DFT-PBEsol run on Au1 Pt1 (space group R-3m, No. 166) finished: volume = 15.9 Å³/atom
DFT-PBEsol run on InGaPAs (space group P-4m2), under +1.5% of biaxial strain in the (001) plane (on the ordered crystal's own axes) finished: lattice constant a = 4.130 Å, lattice constant c = 11.40 Å